Calculated properties

Calculations on orthorhombic Ba2SiO4 (Pnma) with r2SCAN0 yield a magnetic moment of 0.00 μ_B/atom.
With DFT (r2SCAN), we obtain for LuCaB3O7 (Cmm2, #35) a magnetic moment of 0.00 μ_B/atom.
Calculations on Cu2AsPS2 (P31, #144) with DFT (r2SCAN) yield a magnetic moment of 0.00 μ_B/atom.
With r2SCAN+rVV10, we obtain for Cs2Rb2Te3S3 (P1) a magnetic moment of 0.00 μ_B/atom.
Calculations on GdWN3 (Pna21) with DFT (r2SCAN) yield a magnetic moment of 0.00 μ_B/atom.
With DFT (r2SCAN), we obtain for TiBeGeO5 (Pnma, #62) a magnetic moment of 0.00 μ_B/atom.
With r2SCAN+D4, we obtain for Nb2Zr (P4/nmm, #129) a magnetic moment of 0.00 μ_B/atom.
Calculations on CdYLa8 (P4/m, #83) with DFT (r2SCAN) yield a magnetic moment of 0.00 μ_B/atom.
Calculations on Ga3Sc2Nd3O12 garnet with DFT (r2SCAN) (remark: 4f moments left out) yield a magnetic moment of 0.00 μ_B/atom.
With DFT (r2SCAN), we obtain for CuCr5S8 (F-43m) a magnetic moment of 1.07 μ_B/atom.
Calculations on Ga2SeS2 (R3m, #160) with HSE06+D3 yield a magnetic moment of 0.00 μ_B/atom.
Calculations on L12 PtFe3 with DFT (r2SCAN) yield a magnetic moment of 2.34 μ_B/atom. Measurements on it find a saturation moment per atom of 2.2 μB (Cu3Au (L1_2) type, ordered, extrapolated to 0 K, magnetization).
Calculations on AlInAs2 (R3m, #160) with hybrid DFT (HSE06) yield a magnetic moment of 0.00 μ_B/atom.
Calculations on W2TaGeSi5 (C2, #5) with DFT (r2SCAN) yield a magnetic moment of 0.00 μ_B/atom.
Calculations on SbAsSe3 (P21/c, #14) with DFT (r2SCAN) yield a magnetic moment of 0.00 μ_B/atom.
Calculations on vanadium monoxide (VO) (Cmcm, #63) with r2SCAN+U yield a magnetic moment of 0.00 μ_B/atom.